Formula	System	Theory	Remark	Average atoms-in-molecules (AIM) charge per cation in cation layer 1 [e]	Average atoms-in-molecules (AIM) charge per cation in cation layer 2 [e]	Average atoms-in-molecules (AIM) charge per cation in cation layer 3 [e]	Average atoms-in-molecules (AIM) charge per cation in cation layer 4 [e]	Average atoms-in-molecules (AIM) charge per cation in cation layer 5 [e]	Average atoms-in-molecules (AIM) charge per cation in cation layer 6 [e]
T-phase (P4mm) BaTiO3 (001) layer between two grounded Pt (001) contacts	17 cation planes, terminated by TiO2, fcc Pt lattice-matched to the film, abrupt interfaces, single-domain polarization, all outermost cations at the top interface substituted by Sn, P pointing to the top interface, planes counted up from the bottom (tail) side	r2SCAN+rVV10	not checked against measurements	2.19	1.57	2.28	1.57	2.28	1.57